First-principles data

(111) facet of MgO, hydroxylated to 13.1 bridging OH per nm², Si atom (bonded to 4 Cl, and to O of the surface) of intact adsorbed SiCl4, coverage 1.09 per nm²
functional: HSE06 ΔSCF on r2SCAN+rVV10 geometries
remark: not checked against measurements; a bond of the surface opens
Si 2p3/2 chemical shift referenced to the silicon atom bonded to 4 Cl in the free SiCl₄ molecule: -3.90 eV